DFT results

Within ωB97X-D3(BJ), the reactant complex for gas-phase abstraction from WOF4 by GeH3 to give WOF3 and GeH3F (spin-1/2 state) is found to have a r(W–F) of the scissile bond of 1.86 Å, a Mayer bond order of the W–F bond broken in the reaction of 1.00, a separation of the germanium and fluorine atoms between which the reaction forms a bond of 3.23 Å and a Ge–F Mayer BO (bond made in the reaction) of 0.00. the gas-phase reaction WF6 + Si(OH)3(Si(OH)3) → W(Si(OH)3)F5 + SiF(OH)3 (second reactant: a molecular model of an oxygen vacancy, which is an Si-Si bond; surface modeled: silica) was studied in ωB97X-D3(BJ), where its d(W-F) for the reacting bond of reactant 1 equals 1.84 Å, its first-reactant Mayer bond order for the W–F bond that undergoes reaction equals 1.09, its Hirshfeld atomic charge on tungsten in reactant 1 equals 0.99 e, its bond length r(Si–Si) for the reacting bond of reactant 2 equals 2.32 Å, its Mayer bond index of the reacting Si–Si bond of the second reactant equals 0.88 and its Si Hirshfeld charge (reaction site, second reactant) equals 0.42 e.